{"compound": "amorphous SiO_x (x = 1.75) in a supercell of composition Si40O70", "system": "reaction Si-Si + H2O → Si-OH + H-Si of one molecule with one Si-Si bond, at one 2.29 Å bond picked for a low transition state and as typical, with the attacked Si bonded to 3 O and 1 Si, and the leaving Si to 3 O and 1 Si at angles of 100°, 109° and 120° to the bond", "method": "PBE0-D3(BJ) on r²SCAN+rVV10 geometries", "remark": "barely checked against measurements; the glass is a bond-switching model; other bonds change too; probably about 0.2 eV too low, to judge by coupled cluster on molecules", "transition-state energy (relative to the free gas and the empty glass) [eV]": 1.88, "activation barrier (from the molecule's lowest state beside the bond) [eV]": 1.58}
{"compound": "amorphous SiCN:H with a hydrogen content of 39 at.% (simulation cell Si36N22C28H54)", "system": "reaction Si-H + HCl → Si-Cl + H2 of one molecule with one Si-H bond, for a single site chosen for its low-energy transition state, bond length 1.49 Å, the Si under attack bound to 1 H, 1 N and 2 C and the departing H to 1 Si", "method": "rev-vdW-DF2 on r²SCAN+rVV10 geometries", "remark": "barely checked against measurements; the glass is a bond-switching model; probably about 0.2 eV too low, to judge by coupled cluster on molecules", "transition-state energy (relative to the free gas and the empty glass) [eV]": 0.68, "activation barrier (from the molecule's lowest state beside the bond) [eV]": 1.06}
{"compound": "amorphous Si3N4 with 4.3 NH2 and 4.3 NH per nm²", "system": "reaction [C5H7O2]* + MoO2Br2 → Br* + [C5H7O2]MoO2Br at a full inhibitor layer of acetylacetone (enol) (bound by Hacac + NH2* → C5H7O2* + NH3; 3.4 per nm²), less one molecule per cell,, 1.16 nm² cell", "method": "HSE06-D3(BJ)//r²SCAN+rVV10", "remark": "not checked against measurements; its edge-sharing tetrahedra may be unusually reactive; one patch of a glass that a learned potential made; the slab has a lower form", "transition-state energy (relative to the separated reactants) [eV]": 1.69, "activation barrier (from the adsorbed state) [eV]": 2.67, "reaction energy (from the separated reactants to the adsorbed products) [eV]": 0.24, "reaction energy (from the separated reactants to the separated products) [eV]": 0.17}
{"compound": "a-SiO2 (4.1 OH/nm²)", "system": "reaction O-H* + Ru(PhEt)(Et-chd) → O-Ru(PhEt)(Et-chd·H)* (Ru(PhEt)(Et-chd) = (1-ethyl-1,4-cyclohexadiene)(ethylbenzene)ruthenium) at a full inhibitor layer of butylphosphonic acid (bound by BuPO3H2 + OH* → PC4H10O3* + H2O; 3.4 per nm²), 1.45 nm² surface unit cell", "method": "rev-vdW-DF2//r²SCAN+rVV10", "remark": "not checked against measurements; a structure isn't fully relaxed; from a constrained structure, not a true saddle; one patch of a glass that a learned potential made; the slab has a lower form", "transition-state energy (relative to the separated reactants) [eV]": 5.91, "activation barrier (from the adsorbed state) [eV]": 6.78, "shift of the transition-state energy by the inhibitor (inhibited less uninhibited surface, each at its best site) [eV]": 6.55}
{"compound": "pristine TiN(100)", "system": "reaction [C2H5O]* + Mo(PhEt)2 → [C2H5O]Mo(PhEt)* + PhEt (Mo(PhEt)2 = bis(ethylbenzene)molybdenum) at a full inhibitor layer of ethanol (bound by EtOH → C2H5O* + ½ H2; 6.7 per nm²), 1.78 nm² surface unit cell", "method": "optB88-vdW//r²SCAN+rVV10", "remark": "not checked against measurements; from a constrained structure, not a true saddle", "transition-state energy (relative to the separated reactants) [eV]": 2.68}
{"compound": "bare Cu(111) surface", "system": "reaction Hf(NMe2)4 → C8H23HfN4* + H* (by C-H scission; Hf(NMe2)4 = tetrakis(dimethylamido)hafnium) at a full inhibitor layer of butylamine (bound by BuNH2 → C4H10N* + ½ H2; 6.1 per nm²), 1.48 nm² surface unit cell", "method": "r²SCAN+rVV10", "remark": "not checked against measurements; a surface atom is drawn up, over an unknown barrier; from a constrained structure, not a true saddle", "transition-state energy (relative to the separated reactants) [eV]": 3.82, "activation barrier (from the adsorbed state) [eV]": 4.30}
{"compound": "bare Ru(0001) surface", "system": "reaction Ta(NMe2)5 → Ta(NMe2)4* + NMe2* (Ta(NMe2)5 = pentakis(dimethylamido)tantalum) at a full inhibitor layer of aniline (bound by aniline → C6H6N* + ½ H2; 1.9 per nm²), less one molecule per cell,, 1.57 nm² surface unit cell", "method": "rev-vdW-DF2//r²SCAN+rVV10", "remark": "not checked against measurements; an unconfirmed saddle", "transition-state energy (relative to the separated reactants) [eV]": -0.19, "activation barrier (from the adsorbed state) [eV]": 0.88, "shift of the transition-state energy by the inhibitor (inhibited less uninhibited surface, each at its best site) [eV]": 1.41}
{"compound": "a-HfO2 (6.7 OH/nm²)", "system": "reaction [C3H7O]* + HfCp(NMe2)3 → NMe2* + [C3H7O]Hf(C5H5)(NMe2)2 (HfCp(NMe2)3 = (cyclopentadienyl)tris(dimethylamido)hafnium) at a full inhibitor layer of isopropanol (bound by iPrOH + OH* → C3H7O* + H2O; 5.0 per nm²), 1.19 nm² surface unit cell", "method": "rev-vdW-DF2//r²SCAN+rVV10", "remark": "not checked against measurements; from a constrained structure, not a true saddle; one patch of a glass that a learned potential made", "transition-state energy (relative to the separated reactants) [eV]": 4.30, "activation barrier (from the adsorbed state) [eV]": 4.99}
{"compound": "bare W(110)", "system": "reaction HfCp(OMe)3 → C8H13HfO3* + H* (by C-H scission; HfCp(OMe)3 = (cyclopentadienyl)trimethoxohafnium) at a full inhibitor layer of acetylacetone (enol) (bound by Hacac → C5H7O2* + ½ H2; 2.7 per nm²), 1.48 nm² cell", "method": "r²SCAN+rVV10", "remark": "not checked against measurements", "transition-state energy (relative to the separated reactants) [eV]": 0.75, "activation barrier (from the adsorbed state) [eV]": 1.42, "shift of the transition-state energy by the inhibitor (inhibited less uninhibited surface, each at its best site) [eV]": 4.05, "reaction energy (from the separated reactants to the adsorbed products) [eV]": 0.03}
{"compound": "bare Mo(110) surface", "system": "reaction [C4H9O3P]H* + MoCl5 → [C4H9O3P]MoCl4* + HCl at a full inhibitor layer of butylphosphonic acid (bound by BuPO3H2 → PC4H10O3* + ½ H2; 5.9 per nm²), less one molecule per cell,, 1.54 nm² surface unit cell", "method": "rev-vdW-DF2//r²SCAN+rVV10", "remark": "not checked against measurements; from a constrained structure, not a true saddle; the reference layer relaxed to a lower form", "transition-state energy (relative to the separated reactants) [eV]": 0.99}
{"compound": "bare Co(0001)", "system": "reaction Ru(C6H6)(chd) → C12H13Ru* + H* (by C-H scission; Ru(C6H6)(chd) = (benzene)(1,3-cyclohexadiene)ruthenium), 0.84 nm² cell", "method": "r²SCAN+rVV10", "remark": "this method missed its lab check on barriers; a higher saddle may lie on the way; crowded by its periodic images", "transition-state energy (relative to the separated reactants) [eV]": -1.08}
{"compound": "a-Al2O3 (7.2 OH/nm²)", "system": "reaction O-[C3H9Si]* + Mo(NtBu)2(NMe2)2 → O-Mo(NtBu)2(NMe2)* + [C3H9Si]NMe2 (Mo(NtBu)2(NMe2)2 = bis(tert-butylimido)bis(dimethylamido)molybdenum) at a full inhibitor layer of (dimethylamino)trimethylsilane (bound by SiMe3(NMe2) + H* → SiC3H9* + C2H7N; 2.7 per nm²), 1.11 nm² surface unit cell", "method": "rev-vdW-DF2//r²SCAN+rVV10", "remark": "not checked against measurements; one patch of a glass that a learned potential made; the slab has a lower form", "transition-state energy (relative to the separated reactants) [eV]": 1.54, "reaction energy (from the separated reactants to the adsorbed products) [eV]": 0.73, "reaction energy (from the separated reactants to the separated products) [eV]": 0.86}
{"compound": "OSG (SiCOH) with two methyl groups per three Si atoms (modeled as Si27C18O45H54)", "system": "reaction Si-CH3 + HCl → Si-Cl + CH4 of one molecule with one Si-CH3 bond, search over bonds of this kind, lowest result", "method": "r²SCAN+rVV10", "remark": "barely checked against measurements; the glass is a bond-switching model; probably about 0.2 eV too low, to judge by coupled cluster on molecules", "transition-state energy (relative to the free gas and the empty glass) [eV]": 1.27}
{"compound": "amorphous silicon nitride with excess silicon and 13 at.% incorporated H (SiN:H, simulated as Si52N56H16)", "system": "reaction Si-Si + H2O → Si-OH + H-Si of one molecule with one Si-Si bond, representative site, bond length 2.34 Å, first shell of attacked Si: 3 N + 1 Si, first shell of leaving Si: 2 N + 2 Si at 98°, 118°, 121° to the bond", "method": "r²SCAN on r²SCAN+rVV10 geometries", "remark": "barely checked against measurements; the glass is a bond-switching model; probably about 0.2 eV too low, to judge by coupled cluster on molecules; leaves out any barrier to the bond's final parting", "transition-state energy (relative to the free gas and the empty glass) [eV]": 1.87, "activation barrier (from the molecule's lowest state beside the bond) [eV]": 0.97}
{"compound": "SiO2 glass with six Si atoms per OH group (represented by Si36O75H6)", "system": "reaction Si-OH + NH3 → Si-NH2 + H2O of one molecule with one Si-OH bond, attack at Si in 4-fold O coordination, leaving O attached to 1 H and 1 Si with a bond angle of 125°, at one 1.61 Å bond selected for a low-energy TS", "method": "PBE0-D3(BJ) on r²SCAN+rVV10 geometries", "remark": "barely checked against measurements; the glass is a bond-switching model; probably about 0.2 eV too low, to judge by coupled cluster on molecules", "transition-state energy (relative to the free gas and the empty glass) [eV]": 0.98}
{"compound": "glassy Hf2Si2O5N2", "system": "reaction Si-O + H2O → Si-OH + H-O of one molecule with one Si-O bond, reaction at one typical bond 1.7 Å long, with 3 O and 1 N around the attacked silicon and 2 Si and 1 Hf around the outgoing oxygen, whose remaining bonds lie 121° and 127° from the reacting bond", "method": "r²SCAN+rVV10", "remark": "barely checked against measurements; a learned potential made the glass; other bonds change too; probably about 0.2 eV too low, to judge by coupled cluster on molecules; the search is unsure in glasses with a metal", "transition-state energy (relative to the free gas and the empty glass) [eV]": 2.08}